Calculated properties

* Ga₄P₃As (No. 25): GFN1-xTB (tight binding) lowest optical phonon at the zone centre (negative if imaginary) 69.06 cm⁻¹
* YScIn2N4 (P4/mmm), +3.6% biaxial strain in the (001) plane, other dimensions held: PBEsol (remark: doubtful) lowest optical phonon at the zone centre (negative if imaginary) -190.2 cm⁻¹